TaNbN2 (P-6m2)
functional: MACE-MPA-0 (machine-learned potential)
mean atomic volume: 10.9 Å^3/atom

WSiGe (P4/mmm), superlattice with a 1 + 1 repeat
functional: SevenNet-0 (machine-learned potential)
shear modulus (VRH average): 49.06 GPa
Hill-averaged Young's modulus: 134.6 GPa
ν_VRH: 0.371
longitudinal sound velocity v_l (polycrystalline): 4.718 km s⁻¹
transverse wave speed c_T in a polycrystalline solid: 2.134 km s⁻¹
θ_D from the mean sound velocity: 293.0 K

In3Ga3P2As2Sb2 (Pmn21), 2 + 2 superlattice
functional: DFT (PBEsol)
formation energy from the elements: -0.16 eV per atom

Ir2Au3 (Immm)
functional: DFT (r2SCAN)
electronic density of states near the Fermi level (within about 0.4 eV): 1.102 states/eV per atom

Re3Ir (I4/mmm)
functional: DFT (r2SCAN)
a-axis length: 3.875 Å
c-axis lattice parameter: 7.752 Å
ρ_calc: 21.42 g cm⁻³
avg. NN distance r_NN: 2.740 Å
average distance from Ir to its 12 nearest neighbors: 2.740 Å

Hf3O (P6322)
functional: SevenNet-l3i5 (machine-learned potential)
mean atomic volume: 17.5 Å^3/atom

BiSbTe3, 2D form, bilayer, 180° twist, Te on top of Te
functional: PBE+D3
calculated bandgap: 0.66 eV

Sc2ZrAs2S2 (Pmmm)
functional: AM05
calculated bandgap: 0.00 eV